Simulation summary

Formula	Symmetry	System	Theory	Remark	Result
BN	F-43m	interstitial C, charge -1, 1 unpaired electron, no free-carrier scattering	r2SCAN + T-matrix and Boltzmann transport	this method missed its lab check on dopants that give free carriers; the defect's scattering is probably a little low; leaves out scattering by the defect's spin or reorientation	threshold defect concentration (lowering the lattice thermal conductivity at 300 K by 10%) 5.3e+18 cm⁻³; threshold defect concentration (lowering the lattice thermal conductivity at 300 K by 50%) 8.5e+19 cm⁻³
zincite (ZnO)	-	As_Zn, μ_tot(q = +3) = 0 μB, μ_tot(q = +2) = 1 μB	HSE06	one charge is never the lowest (negative U)	transition level above valence band (+3/+2) 2.17 eV; transition level below conduction band (+3/+2) 0.38 eV